Computed values

VMoMn2Co12 (Imm2) | MACE-MPA-0 (machine-learned potential) | volume 11 Å³/atom
Ta$_2$RuCoSi$_2$ (R$\bar{3}$m, No. 166), neutral missing Si atom (V$_{Si}$), 24-site supercell | HSE06 hybrid DFT | density of electronic states g(E) within roughly 0.4 eV on either side of the Fermi level 0.491 states/eV per atom
Zr2Ga (P63/mmc), (10-10) surface, 12.5 Å film | DFT (PBEsol) | workfunction 3.8 eV
VFeIrPt (Pmmm, No. 47), substitutional Os on the Fe site (Os$_{Fe}$), 1-in-8 replacement | OFR2 (remark: doubtful) | density of electronic states g(E) within roughly 0.4 eV on either side of the Fermi level 0.705 states/eV per atom | spin polarization P close to the Fermi level -40.66 % | net magnetic moment of the simulation cell (spin only) 12.21 μB | largest local spin magnetic moment μ$_{spin}$ 2.750 μB
ordered WSTe$_{0.25}$Se$_{0.75}$ (Cm, No. 8) | rev-vdW-DF2 | volume 20 Å³/atom
Au$_4$Ag$_7$Sb (C2/m, No. 12), neutral missing Ag atom (V$_{Ag}$) (site 3 of 4), 36-site supercell | r2SCAN meta-GGA | mean outward relaxation of the nearest neighbours around the defect -0.049 Å | displacement d$_{max}$ of the most displaced host atom 0.177 Å
Zr$_3$Ta$_2$C$_5$ (C2/m, No. 12) | MACE-MPA-0 (machine-learned potential) | lowest zone-center optical phonon frequency (negative if imaginary) 110.5 cm-1
SrSbO$_2$Cl (Cmcm, No. 63), neutral missing Sb atom (V$_{Sb}$), 30-atom simulation cell, with respect to the elemental phases | DFT (PBEsol) | energy of formation 5.9 eV
Ca2SnBiO6 (R3), neutral Bi-on-Ca antisite (site 2 of 2), 30-atom cell | DFT (PBEsol) | density of electronic states g(E) within roughly 0.4 eV on either side of the Fermi level 0.151 states/eV per atom
ordered In$_{0.8}$Ga$_{0.2}$As (I$\bar{4}$, No. 82) | DFT (PBEsol) | bulk modulus K 58 GPa
B6As5Sb (Pm), neutral B vacancy (site 5 of 6), 48-atom cell, from the pure elements | DFT-LDA (remark: doubtful: it includes the strain energy of another functional's geometry) | energy of formation 2.1 eV
EuCl2 (Pnma), (010) surface, 4.4 Å film | HSE03 | ionization potential 5.3 eV
Ca$_2$IrSi (R3m, No. 160), neutral missing Si atom (V$_{Si}$), 28-site supercell | r2SCAN meta-GGA | density of electronic states g(E) within roughly 0.4 eV on either side of the Fermi level 0.620 states/eV per atom
Ba2Bi2S5 (C2/m) | r2SCAN+SOC (remark: doubtful: it includes the strain energy of another functional's geometry) | formation energy per atom -1.2 eV per atom
Y$_2$CoZn (Fm$\bar{3}$m, No. 225), (110) facet, 7.2 Å thick film | HSE06 hybrid DFT | density of electronic states g(E) within roughly 0.2 eV on either side of the Fermi level 0.696 states/eV per atom
Pb2RuBiO6 (P21/c), (001) surface, 16.6 Å film | SevenNet-l3i5 (machine-learned potential) (remark: not the ground state) | specific surface energy 0.5 J/m^2
ZrIrPdAl (F$\bar{4}$3m, No. 216), neutral Zr-on-Pd antisite defect (Zr$_{Pd}$), 32-atom simulation cell, with respect to the elemental phases | MACE-MPA-0 (machine-learned potential) | energy of formation 1.0 eV
CsScS$_2$ (R3m, No. 160) | PET-OMat-S (machine-learned potential) | volume 26 Å³/atom
ordered PtS$_{0.5}$Se$_{0.75}$Te$_{0.75}$ (Cm, No. 8), sheet, 2L | DFT-LDA | density of electronic states g(E) within roughly 0.2 eV on either side of the Fermi level 0.293 states/eV per atom
TaTe$_2$H (R3m, No. 160), neutral H self-interstitial (H$_{i}$), 28-atom simulation cell, with respect to the elemental phases | PET-OMat-S+D3(BJ) (machine-learned potential) | energy of formation 1.0 eV
BaScSn (P4/nmm, No. 129), (100) facet, 5.0 Å thick film | r2SCAN+rVV10 | density of electronic states g(E) within roughly 0.2 eV on either side of the Fermi level 1.609 states/eV per atom
EuPdGe3 (I4mm) | HSE06 hybrid DFT | magnetic moment per atom 1.4 μB/atom
TiTa2Ge6 (C222) | HSE06 hybrid DFT | density of electronic states g(E) within roughly 0.2 eV on either side of the Fermi level 0.221 states/eV per atom
MgSn$_2$ (C2/m, No. 12), (100) facet, 9.5 Å thick film | DFT (PBEsol) | workfunction 4.3 eV
Co3Cu (P-6m2), Al substituting for Co (site 2 of 4), 4.17% Al | DFT (PBEsol) | density of electronic states g(E) within roughly 0.4 eV on either side of the Fermi level 1.012 states/eV per atom | spin polarization P close to the Fermi level -52.76 % | largest local spin magnetic moment μ$_{spin}$ 1.649 μB
scheelite ZrGeO$_4$, substitutional Ag on the Ge site (Ag$_{Ge}$), 1-in-4 replacement | DFT (PBEsol) | net magnetic moment of the simulation cell (spin only) 1 μB | largest local spin magnetic moment μ$_{spin}$ 0.274 μB
HfTi3As2P2 (P3m1) | r2SCAN meta-GGA | a 3.599 Å | c 12.03 Å
Mo$_2$As$_3$ (P2$_1$/m, No. 11) | PET-MAD-S 1.6 (machine-learned potential) | volume 18 Å³/atom
Pb4SeTe3 (Pm), neutral Se vacancy, 32-atom cell | DD-RSH-CAM | calculated widest DOS gap near the Fermi level E$_F$ 0.553 eV | calculated occupied-unoccupied gap 0.553 eV
Zr8C4O3 (C2/m), neutral Zr vacancy (next to 3 C and 2 O), 30-atom cell | GAM | density of electronic states g(E) within roughly 0.4 eV on either side of the Fermi level 0.308 states/eV per atom
Ti2N2O (Cmc21) | DFT (PBEsol) (remark: without LO-TO splitting) | top zone-centre optical mode 870 cm-1
Mn2Sn3O8 (C2/m), N substituting for O (next to 3 Sn), 1 in 16 | PBEsol+DMFT | highest long-lived on-site d-electron moment in the paramagnetic (PM) phase 4.855 μB | maximum equal-time d-shell moment 4.870 μB